Calculated properties

Compound; Case; Theory; Remark; Log10 of the rate of crossing the barrier in s⁻¹ (from the gas at 1 Torr, per free site, 25 °C); Log10 of the rate of crossing the barrier in s⁻¹ (from the gas at 1 Torr, per free site, 250 °C); Log10 of the rate of crossing the barrier in s⁻¹ (from the gas at 1 Torr, per free site, 600 °C); Log10 of the rate constant of crossing the barrier in s⁻¹ (from the adsorbed state, 25 °C); Log10 of the rate constant of crossing the barrier in s⁻¹ (from the adsorbed state, 250 °C)
H-terminated Si(111) (one H per surface Si atom); etch step (*Si)3Si• + CH2F2(g) → (*Si)3SiF + CH2F(g) (the dangling bond taking F from CH2F2), 1.15 nm² surface cell; transition-state theory on HSE06-D3(BJ)//r2SCAN+rVV10 with a CCSD(T) cluster correction; "this method missed its lab check on barriers; semilocal DFT tends to lower or remove radicals' barriers"; -18.4; -9.0; -3.8; -10.5; -0.5